1. clean MgO(100) slab, surface Mg atom (bonded to 5 O, and to N of the adsorbate; 0.1 Å above the adsorbate-free surface's top heavy atom) beside intact adsorbed SiH3(NMe2), coverage 0.71 × 10¹⁴ cm⁻²: HSE06 ΔSCF on r2SCAN+rVV10 geometries (remark: its lab check passed, but had no case like this; its calibration, in a metal, may not carry over) core-level Mg 2p3/2 binding energy (from the vacuum level of the adsorbate-free surface, calibrated to one measured line) 53.81 eV
2. clean m-ZrO2(-111), Mg atom (bonded to 3 C, and to 3 O of the surface) of intact adsorbed MgCp2, coverage 0.75 × 10¹⁴ cm⁻²: HSE06 ΔSCF on r2SCAN+rVV10 geometries (remark: its lab check passed, but had no case like this; partly dissociated, with a bond stretched by over 18%; its calibration, in a metal, may not carry over) core-level Mg 2p3/2 binding energy (from the vacuum level of the adsorbate-free surface, calibrated to one measured line) 55.31 eV
3. hydroxyl-terminated beta-Ga2O3 (010) surface carrying 5.8 OH/nm² at terminal sites and 5.8 OH/nm² at bridging sites, Mg atom (in C5H5Mg; bonded to 5 C, and to 3 O of the surface) of the adsorbed product of the step O-H* + MgCp2 → O-Mg(C5H5)* + CpH, coverage 0.73 × 10¹⁴ cm⁻²: PBEsol ΔSCF on r2SCAN+rVV10 geometries (remark: its lab check passed, but had no case like this; its calibration, in a metal, may not carry over; the product may have lower forms) core-level Mg 2p3/2 binding energy (from the vacuum level of the adsorbate-free surface, calibrated to one measured line) 55.05 eV